First-principles data

RPBE gives one Mo atom coadsorbed with 0.25 monolayer of N on Cu(100) (remark: not checked against measurements; the adatom is metastable, as it's lower once it enters or rearranges the surface; the added element's arrangement is assumed) a lowest hopping diffusion barrier of 1.528 eV.
RPBE gives a single Ir adatom on Ru(0001) under 3% of biaxial tension (remark: not checked against measurements) a lowest hopping diffusion barrier of 0.657 eV.